DFT results

Within HISS, neutral V_Au (next to 8 Au, 1 Ba and 5 Pd) in BaPd5Au7 (space group C2) (supercell of 26 atoms) is found to have a DOS within ~0.4 eV of E_F of 0.285 states/eV per atom. Within PET-OMat-S (machine-learned potential), Mg2Hf2CuAgZn2 (space group P-4m2) is found to have a cell volume per atom of 17.5 Å3/atom. Within DFT (PBEsol), Cd2HgZn3S6 (space group Pm) is found to have a bulk modulus B of 68 GPa. TaNb2WSe8 (space group Pmm2) was studied in N12, where its DOS within ~0.4 eV of E_F equals 0.593 states/eV per atom. Within hybrid DFT (HSE06), MgLa3Y2 (space group P4/mmm) (remark: doubtful: it includes the strain energy of another functional's geometry) is found to have an E_f of 0.01 eV per atom. Within BEEF-vdW, the (010) surface of Ta2Ti3C5 (space group Immm) (8.7 Å film) is found to have an electron work function of 4.11 eV. Within r2SCAN+D3(BJ), the (10-10) surface of TiRhGe (space group P63/mmc) (11.2 Å film) is found to have a surface energy per unit area of 2.39 J m⁻². Mn3Ga2Al2 (space group C2/m) was studied in DFT (PBEsol), where its lowest zone-center optical phonon frequency (negative if imaginary) equals 133.4 1/cm. The (10-11) facet of La2CuAl6Si4 (space group R-3m) (3.6 Å thick film) was studied in hybrid DFT (HSE06) (remark: doubtful: it includes the strain energy of another functional's geometry), where its surface energy per unit area equals 1.15 J m⁻². Pt_Cu in kusachiite (copper bismuth oxide) (1/4 substitution) was studied in DFT (PBEsol) (remark: not the ground state), where its DOS within ~0.4 eV of E_F equals 0.169 states/eV per atom, its spin polarisation of the electronic states near the Fermi level equals 25.02 %, its net spin magnetisation per cell equals 2.929 Bohr magnetons and its maximum spin magnetic moment on a single atom equals 0.544 Bohr magnetons. Within PET-OMat-S (machine-learned potential), LaAg2Zn (space group R-3m) is found to have a bulk modulus B of 59 GPa. Neutral Pt_i in filled skutterudite LaPt4Ge12 (34-atom cell, chemical potentials of the pure elements) was studied in DFT (PBEsol), where its defect formation energy equals 0.13 eV.